DFT results

IrPt7 [Fm-3m] | HSE03 | calculated bandgap energy 0.00 eV
Co3FePt2 [P2/m] | mTASK | net spin moment 1.66 μB per atom
ScAsS [P4/nmm] | PET-OMat-S (machine-learned potential) | min. optical phonon freq. at Γ (imag. as negative) 81.83 cm^-1
GeSc2SeTe3 [R3m] | LDA | electronic DOS in a window of about ±0.2 eV centered on the Fermi energy 0.227 states/eV per atom
rock-salt LaSe [Fm-3m] | optPBE-vdW | electronic DOS in a window of about ±0.4 eV centered on the Fermi energy 0.635 states/eV per atom
Cd2HgMg3S6 [P3m1] | PBEsol | V/N 23.7 Å³ per atom
S6VZr2 [P-31m] | r2SCAN+D3(BJ) | formation energy from the elements -1.55 eV per atom
AlGa2InSb4 [I-4] | PBEsol | c33 74.57 GPa | c44 35.32 GPa | Voigt-Reuss-Hill Poisson ratio ν_VRH 0.266 | empirically predicted hardness HV 4.177 GPa | longitudinal sound speed in the polycrystalline material 4.046 km/s | polycrystalline transverse sound velocity 2.285 km/s